First-principles data

At the vdW-DF-C09 level, 4H-ZnS [P63mc] shows a lowest optical phonon frequency at Γ (imaginary shown as negative) of 68.86 cm-1.